Computed values

## Si3Ge3N8 (R3), +4.5% uniaxial strain along [0001]
r2SCAN results
m_e*: 0.32 m_0

## rocksalt TiN, [001] axis strained uniaxially by +2%
PET-OMat-S (machine-learned potential) results
frequency of the lowest Γ-point optical mode (negative values denote imaginary frequencies): 435.5 cm⁻¹

## CdCl2-type NiCl₂ (R-3m, #166), ε_biax = +2% in the (0001) plane, all other strains zero
r2SCAN+rVV10 results
net magnetization: 0.67 μB/atom

## orthorhombic Ta₂Zr₃CN₄ (Amm2, #38)
r2SCAN results
remark: doubtful: it includes the strain energy of another functional's geometry
E_f: -1.19 eV atom⁻¹

## monoclinic CuCd₂GaS₄ (copper cadmium gallium sulfide) (Cm, #8)
PBE results
computed VBM–CBM gap: 0.00 eV

## Fe3NiB2 (Fmm2)
PBE results
remark: doubtful: it includes the strain energy of another functional's geometry
E_f: -0.25 eV atom⁻¹

## rhombohedral Ga₂CS (R3m, #160), [0001] axis strained uniaxially by +1%
PBEsol results
computed VBM–CBM gap: 0.78 eV

## marcasite FeTe2 (Pnnm), -2% uniaxial strain along [010]
PBE results
remark: without LO-TO splitting
ω_max(Γ): 272 cm⁻¹

## BaAl2ZrO6 (R32)
PBEsol results
hole effective mass m_h* harmonically averaged over directions: 1.038 m_0

## orthorhombic Ta₂O₅ (tantalum oxide) (Pbam, #55)
PBEsol results
frequency of the lowest Γ-point optical mode (negative values denote imaginary frequencies): 51.98 cm⁻¹
average ε_∞: 3.994
direction-averaged n(0): 1.999
measured: Ta2O5 (phase not stated): electronic permittivity = 4.8, refractive index = 2.24 (single crystal, at 514.5 nm)

## Ge₂SSe, isolated sheet
PBEsol results
computed direct band gap: 1.035 eV

## In2Ge2O7 (Fd-3m), +1.2% uniaxial strain along [111]
HSE06@PBE results
computed direct band gap: 2.698 eV
measured: unstrained In2Ge2O7 (C2/m): band gap = 4.43 eV

## tetragonal KNa₂AgO₂ (potassium sodium silver oxide) (I4mm, #107)
MACE-MPA-0 (machine-learned potential) results
frequency of the lowest Γ-point optical mode (negative values denote imaginary frequencies): 85.94 cm⁻¹

## LaYGa2O6 (P4/mmm)
PBEsol results
atomic volume: 11.2 Å3/atom

## chalcopyrite MgSiAs2 (I-42d)
MACE-MPA-0 (machine-learned potential) results
VRH shear modulus G: 25.21 GPa
isotropic Young's modulus in the Voigt–Reuss–Hill (VRH) scheme: 67.39 GPa
elastic stiffness c11: 104.9 GPa
elastic stiffness c12: 62.74 GPa
elastic stiffness c13: 58.44 GPa
elastic stiffness c33: 69.72 GPa

## SiP (C2/m)
rVV10 results
average distance from the Si site to its 4 nearest neighbors: 2.315 Å